Calculated properties

Formula, Theory, Barrier height from the adsorbed reactant to the transition state [eV], Transition-state energy relative to the gas-phase reactant [eV]
surface reaction BHBr2_ads → BBr2_ads + H_ads on single-crystal Mo(321), RPBE//rev-vdW-DF2, 0.54, -1.30